compound & symmetry & functional & result \\
\hline
B2 IrAl & Pm$\bar{3}$m & hybrid DFT (HSE06) & Poisson's ratio (Hill) 0.289; isotropic aggregate V$_P$ 5.581 km s⁻¹; aggregate shear-wave velocity V$_S$ 3.038 km s⁻¹; Debye characteristic temperature from elastic data 426.2 K \\
MnMoCo$_6$Ga$_4$ & I4/mmm & SevenNet-0 (machine-learned potential) & K$_0$ 176 GPa \\